Within DFT (r2SCAN), an O atom (bonded to 1 In, 1 Ga and 2 Zn; 2.95 Å from the defect) at interstitial H (charge -1; as a hydroxyl; nearest metals Zn at 2.4 Å, Zn at 2.4 Å, In at 2.5 Å, Ga at 2.6 Å and In at 2.6 Å) in non-crystalline InGaZnO4 formed by cooling at 270 kelvin per picosecond (remark: such values missed their lab check; a learned potential made the glass; metals trap two of the electrons, and in HSE06 such forms are almost never as stable as charge +1) is found to have a ¹⁷O NMR quadrupolar coupling parameter C_Q of -2.38 MHz and an EFG asymmetry parameter η of 0.89.